Computed values

In-Ga-O in the amorphous phase (In:Ga at. ratio 1:1), O atom (bonded to 1 In and 2 Ga; to 1 In and 3 Ga without the defect; 3.13 Å from the defect) at an O vacancy (charge +2; the missing O was bonded to 2 In and 1 Ga; nearest metals Ga at 2.5 Å, In at 2.5 Å, In at 2.6 Å, Ga at 2.7 Å and In at 3.4 Å) by LAK on r2SCAN geometries (remark: such values missed their lab check; a learned potential made the glass) => nuclear quadrupole coupling constant C_Q of ¹⁷O 3.52 MHz
CH3C(O)O(ads) on Ru(10-15) by rev-vdW-DF2 => total net Bader charge summed over the adsorbate atoms -0.56 e, adsorption-induced work function change at a coverage of one adsorbate per 1.35 nm² -0.37 eV, highest harmonic wavenumber of the adsorbate 3075 cm⁻¹
gaseous RhMeF2, name: difluoro(methyl)rhodium by ωB97X-D3(BJ) => Rh–C distance 2.000 Å, center-to-ligand Rh-F separation 1.850 Å, smallest angle between Rh–C and Rh–F bonds at the same Rh atom 91 deg, θ_max(C–Rh–F) 98 deg, F–Rh–F valence angle 171 deg
near-interface Si dangling bond with three C neighbours at nitrided SiO2 on the (0001) and (000-1) faces of 4H-SiC, 0.7 Å into the 4H-SiC from interface 1, the Si face, (0001), of 4H-SiC against nitrided SiO2, total charge +1, reaction: Si-H → bare Si + H in a nearby bond by HSE06 (remark: one path at one site in one model; this method missed its lab check) => activation energy for the reverse reaction, Ea,r 0.08 eV
Hf(NH3)* → Hf* + NH3* on the Hf/N-terminated HfN(100) surface by harmonic transition-state theory on optB88-vdW//rev-vdW-DF2 (remark: the same calculation in rev-vdW-DF2 missed its lab check on barriers; the program warned about an electronic state) => lg(k_fwd/s⁻¹) at 200 °C 6.3, lg(k_fwd/s⁻¹) at 300 °C 7.2, lg(k_fwd/s⁻¹) at 400 °C 7.9, log10(k_rev/s⁻¹) at 300 °C, per site at unit coverages 7.7
TaI5 bound to hydroxylated α-Al2O3(0001), areal density of bridging OH 15.3/nm², 0.73 intact molecules per nm² by r2SCAN+rVV10 (remark: a bond of the surface opens) => substrate deformation energy E_def,sub 6.09 eV, adsorbate distortion energy 2.03 eV, ΔE_int of the deformed adsorbate and slab -9.65 eV, E_ads,nl (nonlocal dispersion part of the adsorption energy) -0.72 eV, adsorption-induced change in zero-point energy 0.02 eV, highest harmonic vibrational frequency of the adsorbate 165 cm⁻¹
CH3C(CH2)CH3(ads) → CH3C(CH2)CH2(ads) + H(ads) on Si-terminated tetragonal WSi2(112) by rev-vdW-DF2 (remark: not checked against measurements) => energy change of the surface reaction, each species adsorbed on its own -0.36 eV
Re at the Σ11 (113) symmetric tilt grain boundary about [1-10] in bcc Mo, one Mo atom replaced by solute per 0.99 nm² of GB, 2.0 Å from the boundary plane by r²SCAN (remark: this method missed its lab check) => segregation energy relative to a substitutional site in bulk Mo (negative = favorable segregation) -0.19 eV
hydroxylated α-cristobalite SiO2(101) with 4.9 single silanols per nm², reaction O-Zr(C5H5)(NMe2)2* + NH3 → O-Zr(C5H5)(NH2)(NMe2)* + HNMe2 (co-reactant's ligand exchange; following O-H* + ZrCp(NMe2)3 → O-Zr(C5H5)(NMe2)2* + HNMe2; the grafted Zr is bonded to one O of the surface), in-plane supercell area 1.63 nm² by HSE06-D3(BJ)//r2SCAN+rVV10 (remark: not checked against measurements) => adsorption energy before reaction (negative if bound) -0.71 eV, reaction energy at the most stable site found, from separated reactants to separated products 0.08 eV
interstitial H in amorphous In-Ga-Zn oxide (In:Ga:Zn = 10:1:1), mean over sites by HSE06 (remark: a learned potential made the glass; not checked against measurements) => lowest barrier for a single proton hop to another O in the +1 charge state 0.71 eV
reaction InFCl2(g) + e⁻ → InFCl⁺(g) + Cl⁻(g) + e⁻ by ωB97M-V//ωB97X-D3(BJ) (remark: not checked against measurements) => thermodynamic threshold (T = 0 K) 8.56 eV
a single Ta adatom at a close-packed step of W(110) by transition-state theory on PBEsol with r2SCAN+rVV10's prefactor (remark: the same calculation in r2SCAN+rVV10 missed its lab check on barriers; the prefactor is assumed, and may be tenfold off) => Γex per path for step descent at 25 °C 1.3e-10 s⁻¹, Γex per path for step descent at 100 °C 3.6e-06 s⁻¹, Γex per path for step descent at 250 °C 0.40 s⁻¹, Γex per path for step descent at 400 °C 250 s⁻¹
interstitial H in a stack of amorphous HfO2 between Ru(0001) electrodes, 1.1 Å from the electrode's outer plane at interface 1, 10.5×10¹³ per cm² by HSE06 (remark: one site in one model; run without spin; only its sign was checked against measurements) => electron Schottky barrier shift (positive if the effective work function rises) 0.02 eV
non-crystalline Si3N4 with 4.3 surface NH2 and 4.3 surface NH per square nanometer, reaction Mo(PhEt)2 → Mo(PhEt)* + PhEt (Mo(PhEt)2 = bis(ethylbenzene)molybdenum) at a full inhibitor layer of butanal (bound by butanal → C4H8O*; 0.9 per nm²), in-plane cell area 1.16 nm² by optB88-vdW//r2SCAN+rVV10 (remark: not checked against measurements; from a constrained structure, not a true saddle; its edge-sharing tetrahedra may be unusually reactive; one patch of a glass that a learned potential made; the slab has a lower form) => transition-state energy relative to the separated reactants 0.03 eV, ETS(inhibited) − ETS(uninhibited), each at its best site -0.47 eV
(10-11)-oriented Pd2Si surface (P-62m, No. 189), outer planes as cut: Pd/Pd/Pd/Pd at depths of 0.0/0.3/0.6/1.1 Å by rev-vdW-DF2 (remark: not checked against measurements) => work function Φ 4.87 eV [observed: Pd2Si (P-62m): work function = 5.1 eV]
OH-terminated disordered RuO2 layer on Ru(0001) at 3.8 OH/nm², modelling native ruthenium oxide, reaction [C6H6N]* + Ru(tmm)(CO)3 → [C6H6N]Ru(tmm)(CO)2* + CO (Ru(tmm)(CO)3 = tricarbonyl(trimethylenemethane)ruthenium) at a full inhibitor layer of aniline (bound by aniline + OH* → C6H6N* + H2O; 3.8 per nm²), less one molecule per cell,, in-plane cell area 1.57 nm² by optB88-vdW//r2SCAN+rVV10 (remark: not checked against measurements; a spectator ligand has slipped on or left its metal; from a constrained structure, not a true saddle; its electronic state is in doubt; one patch of a glass that a learned potential made; the true top may be higher) => transition-state energy relative to the separated reactants 1.60 eV, activation barrier relative to the adsorbed state 2.74 eV